First-principles data

crystal	space group	case	functional	volume [Å³ per atom]
Al3P2As	Imm2	uniaxial strain ε = +1% along [001]	PET-OMAD-S (machine-learned potential)	21.3